formula  space group  case  method  remark  result
ordered HfS0.5Se1.5  P-3m1, #164  -  PBE+D3(BJ)  -  heat of formation -1.42 eV/atom
Cd6SSe5  P3m1, #156  As dopant on a Se site (AsSe) (site 3 of 5), 1/15 substitution  r2SCAN+rVV10  doubtful: it includes the strain energy of another functional's geometry  substitution energy 2.24 eV